Calculated properties

According to HSE06 ΔSCF on r²SCAN+rVV10 geometries, a C atom (bonded to 2 H, C and S) of intact adsorbed EtSH on pristine β-Si3N4(0001) (coverage 0.67 per nm²) (remark: its lab check passed, but had no case like this; the surface is metastable, as it has a lower form; at best metastable, as a reacted form is lower) has a core-level C 1s binding energy (from the vacuum level of the adsorbate-free surface, calibrated to one measured line) of 291.51 eV.
According to HSE06 ΔSCF on r²SCAN+rVV10 geometries, a C atom (in a molecule with no bond to the surface; bonded to 4 C) of intact adsorbed tBuCOOH on α-cristobalite SiO2(101) with 4.9 Q³ silanols/nm² (coverage 0.61 per nm²) (remark: not checked against measurements) has a core-level C 1s binding-energy shift (relative to C bonded to 4 C in gaseous tBuCOOH) of -0.06 eV.
At the RPBE//rev-vdW-DF2 level, the step in which adsorbed CH2C(C)CC(CH)CH2 and adsorbed O react to give adsorbed CH2C(C)CC(CH)CH and adsorbed OH on Ru(10-15) shows an activation barrier from the separately adsorbed reactants of 1.88 eV.
According to DFT (r2SCAN), Si substituting for Ru at the coincidence interface of RuAl(110) with Ta-terminated WC-type TaN(0001) (substituting on the most open Ru site, one solute atom per 1.51 nm², matched at 6:10 surface cells, rotated by 24.7°, TaN strained by 1.6% and -0.5%) (remark: not checked against measurements; an idealized interface, with no sites tried inside the TaN; a lower, rearranged form isn't counted) has a segregation energy from a substitutional site in bulk RuAl (negative if bound) of -0.16 eV.
At the LAK on r²SCAN geometries level, an O atom (bonded to 2 In and 1 Zn; 3.91 Å from the defect) at an O vacancy (charge 0; the missing O was bonded to 2 In and 1 Ga; nearest metals Ga at 1.4 Å, In at 1.7 Å, In at 2.3 Å, Ga at 3.3 Å and Zn at 3.8 Å) in low-density a-InGaZnO4 model with ρ = 4.75 g·cm⁻³ (remark: such values missed their lab check; a learned potential made the glass) shows a quadrupole coupling C_Q of ¹⁷O of 3.85 MHz.
At the RPBE on r²SCAN geometries level, the recoil ejection of SiF from the surface of H-passivated Si(100)-2×1 (one H on every dimer atom) after H-to-F exchange at an areal density of 3.4 nm⁻² (kick along the outward normal to the group SiF as a whole, which has 3 Si-Si bonds to the surface and whose Si lies 1.51 Å below the highest atom, 1.18 nm² cell at 0 K) (remark: the same calculation in r2SCAN missed its lab check on differences between elements' cohesive energies) shows a frozen-atom removal energy (to take neutral SiF far away with every atom frozen) of 5.68 eV.
At the hybrid DFT (HSE06) level, substitutional Fe on the W site with an adjacent H adatom in freestanding single-layer 2H-WS2 (remark: a hybrid suits the metal reservoir poorly; a lower bound, as the guest's own compounds aren't counted; not checked against measurements) shows a formation energy when neutral (W-rich, with Fe from bcc Fe and H from H2 gas) of 3.71 eV and a formation energy when neutral (S-rich, with Fe from bcc Fe and H from H2 gas) of 0.97 eV.
At the r²SCAN-D4//ωB97X-D3(BJ) level, the gas-phase dissociation TiCpH → TiCp + H (remark: not checked against measurements; a ground state's spin is unsure) shows a bond dissociation energy at 0 K of 3.08 eV.